Calculated properties

When C16H11IO in P1 is calculated with rVV10, the lowest ω_opt(Γ) (< 0 if imaginary) is 33.06 1/cm.
We ran PET-MAD-S 1.6+D3(BJ) (machine-learned potential) on C10H8Br2Cl2N2Pt in P-1 and found that its lowest ω_opt(Γ) (< 0 if imaginary) is 36.32 1/cm.
We ran MEAM (force field) on Mn3Co2Ni7 in Pmmm and found that its lowest ω_opt(Γ) (< 0 if imaginary) is 96.15 1/cm.
We ran MACE-MPA-0 (machine-learned potential) on Hf4Ir3RhPt4Zn4 in P-43m and found that its lowest ω_opt(Γ) (< 0 if imaginary) is 44.62 1/cm.
We ran r2SCAN meta-GGA on VFeCoPd in Pmmm (remark: doubtful) and found that its lowest ω_opt(Γ) (< 0 if imaginary) is 145.8 1/cm.
We ran SevenNet-l3i5 (machine-learned potential) on MgCd2Sn2S5 in R-3m and found that its lowest ω_opt(Γ) (< 0 if imaginary) is 41.26 1/cm.
When TaFeIrNi in Pmmm is calculated with DFT-LDA, the lowest ω_opt(Γ) (< 0 if imaginary) is 131.8 1/cm.
When elemental silicon in C2/m (ε_biax = +1.2% in the (010) plane) is calculated with HSE06 hybrid DFT, the lowest ω_opt(Γ) (< 0 if imaginary) is 106.5 1/cm.
We ran SevenNet-0 (machine-learned potential) on Pd8Sn3 in C2/m (remark: doubtful: it relaxed to a cell whose proportions differ from the given one's by over 8%) and found that its lowest ω_opt(Γ) (< 0 if imaginary) is 37.34 1/cm.
When Hf2NbTe6 in C2/m is calculated with rVV10, the lowest ω_opt(Γ) (< 0 if imaginary) is 45.57 1/cm.
When CsScCdF6 in P312 is calculated with SevenNet-0 (machine-learned potential), the lowest ω_opt(Γ) (< 0 if imaginary) is 57.11 1/cm.
When MgTaNi2 in P4/mmm is calculated with HSE06 hybrid DFT, the lowest ω_opt(Γ) (< 0 if imaginary) is 138.5 1/cm.
We ran SevenNet-0 (machine-learned potential) on CsScMgF6 in P312 and found that its lowest ω_opt(Γ) (< 0 if imaginary) is 54.65 1/cm.
We ran EAM (force field) on Ti2FeCu9 in P4/mmm and found that its lowest ω_opt(Γ) (< 0 if imaginary) is 76.48 1/cm.
We ran DFT (PBEsol) on Zr2N2O in I4/mmm and found that its lowest ω_opt(Γ) (< 0 if imaginary) is 161.4 1/cm, its direction-averaged optical dielectric constant is 5.951 and its n_avg (long-wavelength limit, mean over directions) is 2.439.
When a two-dimensional structure of Sn2NbS6 is calculated with DFT (PBEsol), the lowest ω_opt(Γ) (< 0 if imaginary) is -40.28 1/cm.